Simulation summary

ordered ScP0.25As0.25Sb0.5 (P2/m, #10) | BEEF-vdW | electronic DOS in a window of about ±0.4 eV centered on the Fermi energy 0.251 states/eV per atom
tantalum vanadium molybdenum oxide TaV2MoO6 (R3, #146), at 5 GPa | r2SCAN+rVV10 (remark: doubtful) | highest spin moment of any atom 2.024 μ_B